Computed values

Compound	Theory	Remark	Result
GaAs0.3125Sb0.6875/In0.25Al0.75As heterojunction grown on In0.35Ga0.65As(001)	HSE06 + spin-orbit coupling	-	electron barrier from the first layer into the second 0.100 eV; hole barrier from the first layer into the second 1.08 eV; theoretical first layer's gap 0.702 eV; theoretical second layer's gap 1.88 eV
In0.5625Ga0.4375As/In0.0625Al0.6875Ga0.25As0.5Sb0.5 heterojunction grown on In0.625Al0.375As(001)	HSE06 + spin-orbit coupling	-	electron barrier from the first layer into the second 1.05 eV; hole barrier from the first layer into the second -0.0495 eV; theoretical first layer's gap 0.540 eV; theoretical second layer's gap 1.54 eV
Al0.625Ga0.375As0.25Sb0.75/InP heterojunction grown on InP(001)	HSE06 + spin-orbit coupling	-	electron barrier from the first layer into the second -0.678 eV; hole barrier from the first layer into the second 0.860 eV; theoretical first layer's gap 1.20 eV; theoretical second layer's gap 1.38 eV
NaSbO3/BiAlO3 heterojunction grown on LSAT(001)	a dielectric-dependent hybrid + spin-orbit coupling	this method failed a lab check: barrier for electrons	electron barrier from the first layer into the second 0.559 eV